## 2H-MoS2:Ti (P63/mmc, 12.5% Mo-site substitution, [Ti] = 2.3×10²¹ cm⁻³), bulk layered crystal, periodic array of neutral dopants, at the undoped r2SCAN+rVV10 lattice, no spin-orbit coupling
HSE06 on r2SCAN+rVV10 geometries results
remark: not checked against measurements; its carriers are neither clearly free nor bound
conduction valley energy at K relative to the CB edge, undoped host: 0.002 eV
shift on doping of the K conduction valley relative to the conduction band minimum: 0.026 eV

## SiH3 adsorbed on the Si-terminated (10-12) face of TaSi2 after preadsorption of 3.9 N(CH3)2 species per nm², 1.53 nm² cell
optB88-vdW//rev-vdW-DF2 results
remark: the same calculation in rev-vdW-DF2 missed its lab check on clean surfaces; the surface itself rearranges; the layer rearranges into a higher form than its reference, and a lower one may exist
reaction energy of formation from gaseous SiH4 and gaseous H2: -0.21 eV
change in adsorption energy relative to the clean surface (positive = weaker binding): 0.61 eV

## 4H-SiC (P63mc), P on C's site next to interstitial O, 4H polytype, charge 0, spin 1/2, on the quasi-cubic site of C, about C1 symmetry, nucleus: P with 1 O at 1.56 Å and 3 Si at 2.11 to 2.14 Å, part of the defect, 2.91 Å from the atom with the most spin
HSE06 results
remark: this charge is never the stable one; probably depends on the cell's size; sensitive to the k-mesh; the isotropic part lacks core polarization
weakest principal phosphorus-31 hyperfine coupling: 103 MHz
median-magnitude eigenvalue of A(³¹P): 106 MHz
³¹P HFC Azz (principal value of largest magnitude): 155 MHz

## Ge(100)-(2×1), with one H on each dimer atom, band of the skeletal bend at N bonded to two C and Ge (mixed with the Ge-N stretch of N bonded to two C and Ge; skeletal bend at Ge bonded to three Ge and N; one mode per cell) at the reacting site after the step Ge-H* + SiMe3(NMe2) → Ge-NMe2* + SiHMe3, 1.3 nm² cell
PBEsol results
remark: not checked against measurements; the product may have lower forms
IR intensity per cell from the dynamic dipole normal to the surface: 1.6 km/mol

## hydroxylated bixbyite Y2O3(111) with 3.1×10¹⁴ cm⁻² bridging OH groups, reaction O-H* + WF6 → O-WF5* + HF (first ligand exchange), 1.94 nm² cell
r2SCAN+rVV10 results
remark: other bonds change too
ZPE correction to the transition state energy, referenced to the separated reactants: -0.01 eV
change in zero-point energy from the separated reactants to the separated products: -0.05 eV

## SiHCl3(ads) on Si-terminated t-MoSi2(112) (Mo precoverage = 19.4 nm⁻²), 1.24 nm² cell
rev-vdW-DF2 results
remark: this method missed its lab check on clean surfaces; an adsorbed state may be short-lived; it may split as it lands; it binds differently on the clean surface
change in adsorption energy relative to the clean surface (positive = weaker binding): -0.77 eV

## rutile O2Ti (P42/mnm, tetragonal), platinum at the titanium position, net spin 2 μB at charge +2 and 1 μB at charge +1
r2SCAN results
remark: the spin is unsure; depends on the cell's size; such values missed their lab check
effective phonon energy at charge +2, +2/+1 configuration coordinate: 33 meV
reorganization energy in charge state +1, from the optimized geometry of charge state +2: 0.54 eV
Huang–Rhys factor on the q = +1 potential energy surface, starting from the q = +2 structure: 10
effective phonon energy at charge +1, +2/+1 configuration coordinate: 36 meV
0 K emission peak width (FWHM) for capture of a CBM electron by the +2 charge state: 0.44 eV

## GaP, vacancy–silicon defect pair (v_{Ga}–Si_{Ga}), charge 0, spin 1, about Cs symmetry, nucleus: P with 4 Ga at 2.36 to 2.38 Å, 3.84 Å from the atom with the most spin, mean of 2 alike
r2SCAN on HSE06 geometries results
remark: the isotropic part lacks core polarization
isotropic component of the phosphorus-31 hyperfine tensor: 21.9 MHz
axial hyperfine parameter b of phosphorus-31 (with A∥ = a + 2b): 9.19 MHz

## AlRh (Pm-3m, cubic), indium diffusing by the vacancy mechanism, on Rh's site, paired with a vacancy of Rh
r2SCAN results
Bader charge on In at the saddle point: -0.47 e
transition-state indium magnetic moment: 0 μB
defect relaxation volume in the saddle-point configuration: 13.2 Å^3
closest In-Al contact in the saddle-point configuration: 2.69 Å
closest In-Rh contact in the saddle-point configuration: 2.85 Å

## aqueous cleavage of the Si-O bond of SiF3-OAl(OH)3⁻ (a cluster model of a silicate of Al) by acid hydrolysis with H3O⁺, 3 further explicit waters, etchant at 1 mol/L, associative path
PBE0-D3(BJ)/SMD//B3LYP-D4 results
remark: this method missed its lab check; includes the metal's uptake of water; the metal may hold too few waters; forms with a further bridge, which can be much lower, were left out
G(reactant complex) − G(separated reactants) at 25 °C: -23.0 kJ/mol
G(TS1) − G(separated reactants) for Si–O bond formation with H transfer at 25 °C: 13.6 kJ/mol
G(first intermediate, adduct) − G(separated reactants) at 25 °C: -3.0 kJ/mol
Gibbs energy ΔG of transition state 2 (transfer of hydrogen) relative to the infinitely separated reactants at 25 °C: 12.8 kJ/mol
ΔG of the second intermediate vs. separated reactants (adduct, 25 °C): 1.5 kJ/mol
ΔG(TS3, Si–O cleavage) vs. separated reactants at 25 °C: 23.7 kJ/mol

## Co(acac)3 adsorbed on Si-terminated CoSi2(111) precovered with 6.1 Co per nm², 1.49 nm² cell, acac: acetylacetonate
rev-vdW-DF2 results
net atoms-in-molecules (AIM) charge of the adsorbate: -1.10 e
change in surface work function after adsorption: -1.40 eV
largest harmonic frequency of the adsorbed species: 3118 1/cm

## K atom inserted into amorphous Ti42Si8N50, relaxed from the largest voids, mean over sites
r2SCAN results
remark: a learned potential made the glass
QB(K) at the TS of the lowest-Ea hop: 0.68 e
K Bader volume in the transition state for the lowest-barrier migration hop: 14.9 Å^3
K magmom at the transition state of the easiest hop: 0 μB
d_min(K–X), X = any atom, at the lowest-energy-barrier saddle point: 2.41 Å

## YAG (Al5O12Y3), copper at the aluminum position, on the 16a site with 6 O neighbours at a mean 1.92 Å
HSE06 results
nearest-neighbour distance dNN of Cu (neighbour: O), charge -1: 2.01 Å
off-center distance of the Cu dopant, charge state -1: 0.00 Å
nearest-neighbour distance dNN of Cu (neighbour: O), charge -2: 2.19 Å
off-center distance of the Cu dopant, charge state -2: 0.02 Å

## amorphous form of Ga2O3, Ga atom (bonded to 4 O; 3.36 Å from the defect) at interstitial H (charge -1; as a hydroxyl; nearest metals Ga at 2.4 Å, Ga at 2.6 Å, Ga at 3.0 Å, Ga at 3.4 Å and Ga at 3.4 Å)
LAK on r2SCAN geometries results
remark: such values missed their lab check; a learned potential made the glass; metals trap two of the electrons; includes a lasting rearrangement of the glass
⁷¹Ga quadrupolar coupling constant C_Q: -10.6 MHz

## 2H-Se2W (P63/mmc, hexagonal), tantalum–oxygen defect pair (Ta_{W}–O_{Se}), 2H polytype, at the measured lattice, charge -1, Cs symmetry, local vibrational mode: the 2nd highest of 4
HSE06 results
harmonic frequency: 495 1/cm

## polar Pca2₁ phase of Hf0.75Zr0.25O2 with 6.25 cat.% Mg and compensating vacancies on 3.12% of O sites, stress-free, one quasi-random Hf23Zr7Mg2O62 cell, uniform polarization reversal with oxygen crossing the cation planes, through Pbcm
r2SCAN+rVV10 results
saddle-point volume per cation site: 32.65 Å^3
theoretical bandgap energy (at the transition state): 3.90 eV